GGA-PBE gives tetragonal ZrSn3O8 (space group #121) an average volume per atom of 12 Å³/atom.
MACE-MPA-0 (machine-learned potential) predicts that triclinic ZrTi2Si3O12 (space group #1) has an average volume per atom of 17 Å³/atom.
vdW-DF-cx predicts that rhombohedral ScInAlGaO6 (space group #146) has an average volume per atom of 11 Å³/atom.
revPBE predicts that Au3CdPb (space group P3m1) has an average volume per atom of 24 Å³/atom.